Formula & Space group & Theory & Lattice constant a [Å] & Density [g/cm³] & Mean distance to the nearest neighbour [Å] & Shortest distance from Au to its first shell of neighbours [Å] & Longest distance from Au to its first shell of neighbours [Å] & experiment \\
\hline
AuGa$_2$ & Fm-3m, cubic & PBEsol & 6.085 & 9.915 & 2.635 & 2.635 & 2.635 & a = 6.07 Å (fluorite type (C1)) \\